Simulation summary

compound, space group, system, method, remark, result
OH-terminated α-cristobalite SiO2(101) with 4.9 single Si-OH groups per nm², -, "band of the torsion of OH bonded to Hf (one mode per cell) at the reacting site after the step O-Hf(NEtMe)(OH)2* + H2O → O-Hf(OH)3* + HNEtMe (earlier: Hf(NEtMe)4 binds at O-H and loses NEtMe as HNEtMe, then H2O replaces the grafted group's NEtMe with OH, releasing HNEtMe (twice)), 1.6 nm² cell", rev-vdW-DF2, "such values missed their lab check in r2SCAN+rVV10; the product may have lower forms; less sure, as it couples to atoms that were held", harmonic frequency 439 1/cm
hydroxylated monoclinic HfO2(-111) slab carrying 2.3 bridging and 2.3 terminal OH groups per square nanometer, -, "band of the skeletal bend at C bonded to Mo and O (mixed with the skeletal bend at Mo bonded to five C and O; skeletal bend at O bonded to C and Hf; the highest in wavenumber of 4 such; 2 modes per cell) at the reacting site after the step Mo(CO)6 → Mo(CO)5* + CO, 1.3 nm² cell", PBEsol, such values missed their lab check in r2SCAN+rVV10; the product may have lower forms, harmonic band position averaged over modes with intensities as weights 535 1/cm
4H-SiC, P63mc, "Mg on Si's site next to vanadium (V, which isn't a vacancy) on Si's site, 4H polytype, charge +1, Cs symmetry, local vibrational mode: the 3rd highest of 4, mostly of atoms other than the defect's Mg, in a phonon gap", PBEsol at r2SCAN's lattice, "its lab check passed, but had no case like this", harmonic vibrational frequency 642 1/cm
(0001) face of beta-Si3N4 carrying 6.0 NH2 sites and 6.0 NH sites per nm², -, "band of the skeletal bend at CH bonded to two C (the 2nd highest in wavenumber of 3 such; one mode per cell) at the reacting site after the step N-H* + SiPh(OMe)3 → N-SiPh(OMe)2* + MeOH, 1.5 nm² cell", PBEsol, such values missed their lab check in r2SCAN+rVV10; the product may have lower forms, harmonic frequency 608 1/cm
amorphous InGaZnO4 with 6.9 OH per nm², -, "band of the O-H stretch of OH bonded to Ga (one mode per cell) at the reacting site after the step O-AlCl2* + H2O → O-AlCl(OH)* + HCl (earlier: AlCl3 monomer binds at O-H and loses Cl as HCl), 1.2 nm² cell", r2SCAN+rVV10, "such values missed their lab check in r2SCAN+rVV10; one small patch, and a learned potential made the glass; noisy force constants; the product may have lower forms", harmonic frequency 3800 1/cm; anharmonic wavenumber estimated from a Morse potential 3614 1/cm; harmonic wavenumber ν̃ of the deuterated analogue (D instead of H) 2766 1/cm
"Si(100)-(2×1):H,NH2 (one of each per dimer, NH2 at the same end of every dimer in a row)", -, "band of the rock of CH3 bonded to N (mixed with the rock of CH3 bonded to C; the lower in wavenumber of 2 such; 6 modes per cell) at the reacting site after the step N-H* + Hf(NEtMe)4 → N-Hf(NEtMe)3* + HNEtMe, 1.2 nm² cell", PBEsol, the product may have lower forms, harmonic band position averaged over modes with intensities as weights 1067 1/cm
bare Mo(110), -, "band of the skeletal bend at N bonded to two C and two Mo (mixed with the rock of CH3 bonded to N; symmetric Mo-N stretch of N bonded to two C and two Mo; one mode per cell) at the reacting site before the step NMe2* + H* → HNMe2 (earlier: HNMe2 dissociates at a bond to H), 1.1 nm² cell", rev-vdW-DF2, such values missed their lab check in r2SCAN+rVV10, harmonic frequency 503 1/cm
clean Ru(0001) surface, -, "band of the C-H stretch of CH bonded to two C and Ru (4 modes per cell) at the reacting site before the step C5H5* → C5H4* + H* (earlier: Cp is adsorbed alone), 1.0 nm² cell", r2SCAN+rVV10, such values missed their lab check in r2SCAN+rVV10, harmonic band position averaged over modes with intensities as weights 3158 1/cm; anharmonic wavenumber estimated from a Morse potential 3028 1/cm; harmonic wavenumber ν̃ of the deuterated analogue (D instead of H) 2335 1/cm